Calculated properties

Q: What does r2SCAN meta-GGA give for IrZnGa2 (space group Fm-3m)?
A: The formation enthalpy is -0.06 eV/atom.

Task: estimate the r²SCAN+rVV10 result for Cd2PbAs2 (space group P-3m1).
Answer: formation enthalpy -0.17 eV/atom

Task: estimate the r2SCAN meta-GGA result for Ta2VSiC (space group Cmcm).
Answer: net magnetization 0.00 μ_B/atom

Task: estimate the r²SCAN, of the electrons alone, at long wavelengths result for Lu2ZrH2O4 (space group I4/mmm).
Answer: refractive index 2.195 and birefringence 0.119